the aqueous equilibrium [GaF3(H2O)3] ⇌ [GaF3(OH)(H2O)2]⁻ + H⁺ by PBE0-D3(BJ)/SMD//B3LYP-D4 with 12 explicit outer waters (remark: the same calculation in ωB97M-V/SMD missed its lab check; the method's mean absolute error on like measurements is 2.2 log units) => negative base-10 logarithm of the acid dissociation constant at 25 °C 5.9
zinc blende GaAs (F-43m), migration of the Pt interstitial, path: the lowest for long-range travel, charge 0 by DFT-PBEsol => E_mig 0.44 eV
Sn-substituted NiAl(100) (Al-terminated, one Al → Sn, site depth 5.7 Å) by RPBE on rescaled rev-vdW-DF2 geometries (remark: the same calculation in rev-vdW-DF2 missed its lab check on pure metals; the clean slab may be magnetic) => substitutional energy of Sn at the Al site (reference states: crystalline α-Sn and Al) 1.75 eV
N_O with added H near the a-Al2O3/a-InGaZnO4 interface, at a depth of 2.7 Å in amorphous InGaZnO4 from interface 2 by DFT-HSE06 (remark: one site in one model; includes a wider rearrangement of the stack; the passivant doesn't stay bonded at the defect; an unsure charge correction; its depth differs with its charge; not checked against measurements) => energy required to remove the H atom to a free neutral atom at fixed defect charge +2 3.61 eV